r2SCAN on HSE06 geometries run on Si, Zn_{i}, charge +1, spin 1/2, about Td symmetry, nucleus: Si with 4 Si at 2.35 to 2.36 Å, 4.83 Å from the atom with the most spin, mean of 4 alike (remark: probably depends on the cell's size; the isotropic part lacks core polarization) finished: ²⁹Si Fermi contact term = -65.9 MHz, A_dip(²⁹Si) (A∥ = A_iso + 2A_dip) = -4.96 MHz